DFT results

1. ZrSb in P63/mmc: the RPA on formation and cohesion (on PBEsol's orbitals) (remark: from hcp Zr) random-phase-approximation (RPA) formation energy -0.78 eV/atom